{"formula": "BiSbSeTe2", "sg": "P1", "xc": "r2SCAN+rVV10", "calculated band gap Eg [eV]": 0.37}
{"formula": "La2ScAl3O9", "sg": "Cmmm, no. 65", "case": "pressure: 2 GPa", "xc": "DFT-PBE", "lattice parameter along the a axis [Å]": 5.318, "cell parameter along the b axis [Å]": 15.88, "c lattice constant [Å]": 3.757, "theoretical density [g/cm³]": 5.732, "mean nearest-neighbor separation [Å]": 2.013, "d_min(Sc–first shell) [Å]": 2.522}
{"formula": "cubic perovskite LaAlO3", "case": "under uniaxial strain of -3% in the [111] direction", "xc": "DFT (LDA)", "strain energy [meV per atom]": 12.69, "stress along the uniaxial loading direction (positive for tension) [GPa]": -13.04}
{"formula": "ordered In0.5Ga0.5S", "sg": "R3m, no. 160", "xc": "PBE+D4", "average electron effective mass [m_e]": 0.16}